First-principles data

Q: What does r2SCAN+rVV10 give for an m-ZrO2 (010) slab in vacuum (P21/c, 6 cation layers) (ε_xx = ε_yy = -1.5%, clean slab) (remark: not checked against measurements)?
A: The effective coordination number in cation layer 1 (counted from the surface, mean of both faces) is 5.2, the effective coordination number in cation layer 2 (counted from the surface, mean of both faces) is 6.4 and the effective coordination number in cation layer 3 (counted from the surface, mean of both faces) is 6.6.

Task: estimate the r2SCAN+rVV10 result for a free-standing (111) film of 5 cation layers cut from polar orthorhombic (Pca21) Hf0.5Zr0.5O2 (polar axis c, Hf and Zr in alternate planes, at +3% biaxial strain, bare) (remark: not checked against measurements).
Answer: effective coordination number in cation layer 1 (counted from the polarization's positive face) 5.4, effective coordination number in cation layer 2 (counted from the polarization's positive face) 6.4, effective coordination number in cation layer 3 (counted from the polarization's positive face) 6.4, effective coordination number in cation layer 4 (counted from the polarization's positive face) 6.5 and effective coordination number in cation layer 5 (counted from the polarization's positive face) 5.4